Crystal	Space group	System	Theory	Remark	Highest-frequency Γ mode without LO–TO splitting [cm-1]	measured
BC8 Si	-	at 8 GPa	GFN1-xTB (tight binding)	without LO-TO splitting	476	Si (Fd-3m) at ambient pressure: highest zone-centre phonon = 520 cm⁻¹ (Raman scattering)
Ga3SbN3As	No. 156	-	hybrid DFT (HSE06)	without LO-TO splitting	733	-
Ca2PdZnP2	No. 187	-	DFT (PBEsol)	without LO-TO splitting	337	-
PbGe2S6	No. 43	-	DFT (PBEsol)	without LO-TO splitting	418	-
Rb2MoI4Br2	I4/mmm	-	DFT (r2SCAN)	without LO-TO splitting	238	-
NiTa	P4/nmm	-	hybrid DFT (HSE06)	without LO-TO splitting	232	-
Cs2RbKF4	No. 10	-	HSE12s	without LO-TO splitting	247	-
CrB-type ZrSi	-	+2.4% uniaxial strain along [010]	HISS	without LO-TO splitting	409	-